barium monoxide [F$\bar{4}$3m] / AM05 / bulk modulus: 55 GPa [experiment: BaO (rock salt, Fm-3m): bulk modulus = 72 GPa (280 K, adiabatic, Hill average of single-crystal constants, ultrasonic pulse)]
ordered Hf$_{1.5}$Zr$_{0.5}$Au$_2$In [Amm2] / MACE-MPA-0 (machine-learned potential) / bulk modulus: 129 GPa
Au$_5$AgPd$_2$Hf$_4$ [I4mm] / MACE-MPA-0 (machine-learned potential) / bulk modulus: 164 GPa
CdSnPAs [I212121] / DFT-PBEsol / bulk modulus: 59 GPa
TlAgO$_2$ [R$\bar{3}$m] / SevenNet-l3i5 (machine-learned potential) / bulk modulus: 93 GPa
RhNaRb$_2$Cl$_6$ [P$\bar{3}$m1] / DFT-PBEsol / bulk modulus: 11 GPa
ordered ZrTe$_{0.75}$Se$_{0.25}$ [Pm] / SevenNet-0 (machine-learned potential) / bulk modulus: 90 GPa
La$_3$GeS$_2$ [P$\bar{3}$m1] / PET-OMat-S (machine-learned potential) / bulk modulus: 66 GPa
Cd2Hg2Zn4Se7S [Pm] / Stillinger-Weber (force field) / bulk modulus: 62 GPa
BiMg$_2$Li$_2$As [P$\bar{4}$m2] / PET-OMAD-S (machine-learned potential) / bulk modulus: 38 GPa
TaNb3Se3S3 [Pm] / DFT (r2SCAN) / bulk modulus: 78 GPa
Ni4Au2CuAgPb8 [C2/m] / MACE-MPA-0 (machine-learned potential) / bulk modulus: 60 GPa
Ta2TiCr3P3 [Amm2] / DFT (r2SCAN) / bulk modulus: 246 GPa
PtPd$_5$Yb$_2$ [I4/mmm] / PET-OMat-S (machine-learned potential) / bulk modulus: 139 GPa
AlZnAsS [Cm] / DFT-PBEsol / bulk modulus: 72 GPa
ordered Cs$_2$PdTe$_{0.5}$Se$_{1.5}$ [Pm] / DFT (r2SCAN) / bulk modulus: 25 GPa